Calculated properties

formula	space group	case	functional	result
MgRu6Ga5	Immm, No. 71	99Ru Mössbauer parameters	r²SCAN	mean isomer shift against Ru metal -0.55 mm/s
Ba2Zr3S8	C2/m, No. 12	-	r2SCAN+rVV10 shifted to the HSE06 gap	refractive index at 589 nm (at 8° from a) 2.59; refractive index at 589 nm (nearly perpendicular to the ab plane) 2.74; refractive index at 589 nm (along b) 2.80
HfTa5Ru6	Cmmm, No. 65	-	r²SCAN	states at Fermi level with spin-orbit coupling 0.92 per eV per atom; cohesive energy with spin-orbit coupling 7.12 eV/atom
AgAuF3	Pmmn	-	r²SCAN	distance to the next valence band of its spin 0.00 eV